Calculations on CaB₂O₄ (Pbcn, #60) with DFT-HSE06 yield a theoretical energy band gap of 7.1 eV.
Calculations on BiC₂O₄F (C2/m, #12) with DFT-r2SCAN yield a mean atomic volume of 14 A^3/atom.
Calculations on Sc₂NSe (P6₃/mmc, #194) with DFT-r2SCAN yield an enthalpy of formation of -1.9 eV per atom.
Calculations on the yttrium cobalt boride YCo₃B₂ (P6/mmm, #191) with DFT-r2SCAN yield a calculated density of 7.42 g/cm³, a decomposition energy (negative if stable) of 34 meV per atom, a cohesion energy of 5.52 eV per atom and a N(EF) of 0.32 per eV per atom.
Calculations on H₂OF₃ (C2, #5) with r2SCAN+rVV10 yield a calculated density of 2.02 g/cm³, a decomposition energy (negative if stable) of 8 meV per atom and a cohesion energy of 2.85 eV per atom.
Calculations on the actinium tin bromide AcSnBr (P4/nmm, #129) with r2SCAN+rVV10 yield a mean atomic volume of 32 A^3/atom.
With DFT-r2SCAN, we obtain for Na₃PO₄ (Pmn2₁, #31) a net magnetization of 0.0 μB per atom.
With DFT-HSE06, we obtain for CsBr₂F (P4/nmm, #129) a theoretical energy band gap of 3.1 eV.
With DFT-PBEsol, we obtain for the zirconium cadmium carbide Zr₃CdC (Pm3̄m, #221) a mean atomic volume of 19 A^3/atom.
Calculations on the Re-Tc compound Re₃Tc (Pm3̄m, #221) with DFT-r2SCAN yield an enthalpy of formation of 0.1 eV per atom.
With r2SCAN+rVV10, we obtain for LuMgCd (P-6m2) a calculated density of 7.37 g/cm³, a cohesion energy of 2.76 eV per atom and a N(EF) of 0.661 per eV per atom.
Calculations on the lithium lutetium fluoride LiLuF₄ (I4₁/amd, #141) with DFT-r2SCAN yield a net magnetization of 0.0 μB per atom.